DFT results

crystal; symmetry; system; theory; remark; result
intermetallic Sr2Cu3InSn4; P-4m2; Li substitutional on Cu (5-fold site), 1 out of 12; HISS; -; density of states within about 0.4 eV of the Fermi level 0.257 states/eV per atom
cubic BaFeO3; -; B substitutional on O, 1 out of 24; r2SCAN+rVV10; doubtful: it includes the strain energy of another functional's geometry; substitution energy -1.9 eV
intermetallic W6Mo; Fmmm; (010) slab, d_slab = 8.9 Å; PET-MAD-S 1.6 (machine-learned potential); -; surface energy 3.4 J/m2
Al4As3Sb; Cm; Cd substitutional on Al (site 3 of 6), 1 out of 24; HSE06 hybrid DFT; -; "calculated widest gap near the Fermi level 1.756 eV; calculated gap between filled and empty levels 0.000 eV"
intermetallic Cu5Sn; Cmmm; (100) slab, d_slab = 5.7 Å; r2SCAN+SOC; -; work function 4.6 eV
Rb2PdF3Cl; Amm2; (110) surface, 5.3 Å film; HISS; -; ionization energy 6.9 eV
CaBi2O4; Fdd2; -; DFT (PBEsol); -; volume 16 Å³/atom
calcium lanthanum zirconium oxide (CaLa2ZrO6); R-3; -; DFT (PBEsol); -; volume 15 Å³/atom
In6Al2P5Sb3; Pm; Cd substituting for In (site 5 of 6), 1 in 12; DFT-LDA; doubtful: it includes the strain energy of another functional's geometry; substitution energy 0.2 eV
intermetallic Pt3Ni7; Pmm2; (110) slab, d_slab = 4.2 Å; DFT (PBEsol); -; surface energy 2.1 J/m2
MgZn3Si2O8; C2; -; r2SCANh; -; "calculated widest gap near the Fermi level 4.618 eV; calculated gap between filled and empty levels 4.618 eV"
intermetallic U2Ir2Sn; P4/mbm; In substitutional on Sn, doped with 25% indium; r2SCAN meta-GGA; doubtful; net spin moment of the cell 13.58 μB
magnesium cadmium sulfide (MgCdS2); -; (010) surface slab, ≈13 Å thick, Mg → Sn substitution at the outermost Mg sites; r2SCAN meta-GGA; -; ionization energy 4.0 eV
La2OSeF2; R-3m; I substituting for Se, 1 in 6; r2SCAN meta-GGA; -; "calculated widest gap near the Fermi level 2.573 eV; calculated gap between filled and empty levels 0.000 eV"
TeSe2; P-3m1; -; r2SCAN+rVV10; -; calculated band gap 0.0 eV
Hf3Ta2S3Se7; P3m1; Sb substituting for Se (site 4 of 7), 1 in 21; HSE06+D3(BJ); -; density of states within about 0.4 eV of the Fermi level 0.295 states/eV per atom
rubidium hafnium fluoride (Rb2HfF6); P-3m1; (11-20) slab, d_slab = 12.2 Å; DFT-LDA; -; ionization energy 8.1 eV
intermetallic PuRh3; Pm-3m; (111) slab, d_slab = 4.5 Å; r2SCAN meta-GGA; -; work function 3.9 eV
SrCoRuGe2; I-4m2; (100) surface, 4.1 Å film; HSE06 hybrid DFT; doubtful: it includes the strain energy of another functional's geometry; surface energy 1.0 J/m2
RuAl2; Fddd; Br substituting for Ru, 1 in 8; HSE06 hybrid DFT; -; calculated gap between filled and empty levels 0.000 eV
Cu2GeS2Se; Imm2; -; r2SCAN meta-GGA; -; density of states within about 0.2 eV of the Fermi level 0.039 states/eV per atom
intermetallic TiFe2Al5; I4/mmm; Ge substitutional on Al (13-fold site), 1 out of 20; MACE-MPA-0 (machine-learned potential); doubtful: it relaxed to a cell whose proportions differ from the given one's by over 8%; substitution energy 0.3 eV
strontium bismuth oxide (SrBiO3); R3; neutral missing Sr atom (site 2 of 2), 30-atom host supercell; DFT (PBEsol); doubtful: the cell isn't fully relaxed; "net spin moment of the cell 0.536 μB; largest spin moment on one atom 0.070 μB"
InGa2Te4; I-42m; (101) surface, 10.9 Å film; HSE06 hybrid DFT; -; ionization energy 5.0 eV